DFT results

NbTi2S2Se4 (space group P3m1) by r2SCAN+D3(BJ) => formation energy per atom -1.2 eV atom⁻¹
CsNa2P (space group R-3m, No. 166) by PET-OMat-S (machine-learned potential) => formation energy per atom -0.3 eV atom⁻¹
La4Ir3Zn (space group Pmm2, No. 25) by DFT (PBEsol) => formation energy per atom -0.6 eV atom⁻¹
alpha-B2O3, started as P31 by BLYP (remark: doubtful: it includes the strain energy of another functional's geometry) => formation energy per atom -2.5 eV atom⁻¹ [lab value: formation enthalpy -1272.8 kJ/mol (hexagonal, 298 K)]
Au2CdZn (space group P4/mmm), started as P4/mmm by SCAN (remark: doubtful: it includes the strain energy of another functional's geometry) => formation energy per atom -0.3 eV atom⁻¹
V6TeSe (space group P-3, No. 147) by r2SCAN meta-GGA => formation energy per atom -0.2 eV atom⁻¹
C7H4Cl2Se (space group P21/m) by rVV10 => formation energy per atom 0.0 eV atom⁻¹
MgPd2 (space group Pnma, No. 62) by PET-OMat-S (machine-learned potential) => formation energy per atom -0.6 eV atom⁻¹
BaSrSn2Se4 (space group P2/m, No. 10) by DFT-LDA => formation energy per atom -1.2 eV atom⁻¹
In3Se (space group I4/mmm, No. 139) by HSE06 hybrid DFT => formation energy per atom -0.1 eV atom⁻¹
Sr4Se3 (space group R-3m) by PET-OMat-S (machine-learned potential) => formation energy per atom -1.7 eV atom⁻¹
Au3Ag7 (space group C2/m, No. 12) by PET-OMAD-S (machine-learned potential) => formation energy per atom 0.0 eV atom⁻¹